TlSr2CoO5 (Cmc21)
functional: r2SCAN+U
hole mass (along b): 2.1 m_e
hole mass (along a): 19 m_e
hole mass (along c): 24 m_e

Ba3InGa4 (C2/m)
functional: DFT (r2SCAN)
formation energy: -0.47 eV per atom

Sc2CrIr5B2 (P4/mbm)
functional: DFT (r2SCAN)
elastic constant (C11): 369 GPa
elastic constant (C12): 180 GPa
elastic constant (C13): 184 GPa
elastic constant (C33): 372 GPa
elastic constant (C44): 133 GPa
elastic constant (C66): 128 GPa

ScMgZr2O (P4/mmm)
functional: DFT (r2SCAN)
permittivity at 633 nm (ε1): 1.1
permittivity at 633 nm (ε2): 17

ScNbZn6 (P4/mmm)
functional: DFT (r2SCAN)
bulk modulus: 106 GPa

YbSe2 (P4/nmm)
functional: hybrid DFT (HSE06)
sizes of the largest moments within atomic spheres (Yb): 0.71 μB

Sc5ZrP6 (C2/m)
functional: DFT (r2SCAN)
plasma frequency: 3.63 eV
rms Fermi velocity: 7.37 ×10⁵ m/s
resistivity times mean free path: 28.1 ×10⁻¹⁶ Ω m²
lowest plasma frequency: 3.55 eV
highest plasma frequency: 3.74 eV
resistivity times mean free path along best axis: 26.2 ×10⁻¹⁶ Ω m²

Sr2Ag5Ga5 (Pmmm)
functional: DFT (r2SCAN)
resistivity times mean free path along worst axis: 17.3 ×10⁻¹⁶ Ω m²

Ca3AgSn2 (Pnma)
functional: DFT (r2SCAN)
states at the Fermi level per eV per atom of its element (Ca 3d): 0.27
states at the Fermi level per eV per atom of its element (Ag 4d): 0.076
states at the Fermi level per eV per atom of its element (Sn 5s): 0.008
states at the Fermi level per eV per atom of its element (Sn 5p): 0.70

La3Ni3Zn (Cmcm)
functional: DFT (r2SCAN)
plasma frequency: 2.71 eV
rms Fermi velocity: 2.83 ×10⁵ m/s
resistivity times mean free path: 20.7 ×10⁻¹⁶ Ω m²
lowest plasma frequency: 2.24 eV
highest plasma frequency: 3.23 eV
resistivity times mean free path along best axis: 15.5 ×10⁻¹⁶ Ω m²

Rh4InBi12 (Im-3)
functional: r2SCAN+rVV10
mean Bader basin volume (Rh): 20.2 Å³
mean Bader basin volume (In): 27.5 Å³
mean Bader basin volume (Bi): 29.0 Å³

LaSeS (I4/mmm)
functional: DFT (r2SCAN)
field gradient Vzz (S): -3.06 ×10²¹ V/m²
field gradient's asymmetry (S): 0.00
quadrupole coupling size (S): 5.14 MHz
highest NQR line (S): 2.57 MHz

LiLaF4 (I41/a)
functional: DFT (r2SCAN)
energy above hull: 43 meV/atom
cohesive energy: 5.52 eV/atom
density: 4.48 g/cm³

La8IrSe4S3 (R-3m)
functional: r2SCAN+rVV10
absorption of a small sphere in water (400 to 700 nm): 18 μm²/μm³
absorption of a small sphere in water (700 to 1350 nm): 16 μm²/μm³

YMo2Al4 (I4/mmm)
functional: DFT (r2SCAN)
remark: metallic, and in good metals electrons carry most of the heat
electronic thermal conductivity by Wiedemann Franz at 300 K: 31 W/(m K)
bulk over shear modulus: 1.51
longitudinal sound speed: 7.03 km/s
transverse sound speed: 4.17 km/s
mean sound speed: 4.61 km/s
Debye temperature: 532 K
minimum lattice thermal conductivity: 1.3 W/(m K)

Cs2AgCeBr6 (Fm-3m)
functional: r2SCAN+U
shear modulus: 8.2 GPa
Young's modulus: 22.1 GPa
Poisson ratio: 0.34
density: 4.37 g/cm³
hydrostatic bulk modulus: 23.2 GPa
universal anisotropy index: 0.19